Calculated properties

[CCSD(T)//PBE0-D3(BJ)] the gas-phase reaction SiCl3(NiPr2) → SiCl3(NHiPr) + propene (remark: not checked against measurements): molar enthalpy of reaction, Δ_rH_m, at 298 K = 58.0 kJ mol⁻¹
[PBE0-D3(BJ)//ωB97X-D3(BJ)] the gas-phase ligand exchange BF3 + BCl3 → BClF2 + BCl2F (remark: not checked against measurements): H(products) − H(reactants) at 298 K = 5.7 kJ mol⁻¹